At the rev-vdW-DF2 level, CH3(ads) on Ru(0001) at a preadsorbed hfac coverage of 1.3 nm⁻² (1.59 nm² cell, hfac: hexafluoroacetylacetonate) (remark: this method missed its lab check on clean surfaces; the clean surface's cell may differ in width) shows a ΔE_ads relative to the clean surface (positive = weaker adsorption) of -0.07 eV.
According to LAK on r²SCAN geometries, an O atom (bonded to 1 In and 2 Ga; to 2 In and 2 Ga without the defect; 1.75 Å from the defect) at interstitial H (charge -1; as a hydroxyl; nearest metals Ga at 2.3 Å, Ga at 2.5 Å, Ga at 2.5 Å, Ga at 2.6 Å and In at 3.0 Å) in non-crystalline In-Ga oxide of metal composition In:Ga = 1:2 (remark: such values missed their lab check; a learned potential made the glass; metals trap two of the electrons, and in HSE06 such forms are almost never as stable as charge +1; includes a lasting rearrangement of the glass) has a ¹⁷O NMR quadrupolar coupling parameter C_Q of 3.70 MHz.
According to r²SCAN+rVV10, a free-standing (101) film of 8 cation layers cut from polar orthorhombic (Pca21) Hf0.5Zr0.5O2 (polar axis c, Hf and Zr in alternate planes, with 3 NH3 taken up on each face per 37 Å² cell) (remark: not checked against measurements; it may have no barrier to the lower form; only metastable) has a cation sublattice layer spacing L7–L8 (L1 at the positive face of the polarization P) of 1.756 Å.
According to DD-RSH-CAM, Er at the Be position (Er_Be) in wurtzite BeO (remark: a charge may not be stable; the host's gap may be too wide; this method missed its lab check; 4f levels left out) has a trap level E_t − E_v (−2/−1) of 9.96 eV, a trap depth E_c − E_t (−2/−1) of 1.70 eV, a trap level E_t − E_v (−3/−2) of 10.18 eV and a trap depth E_c − E_t (−3/−2) of 1.48 eV.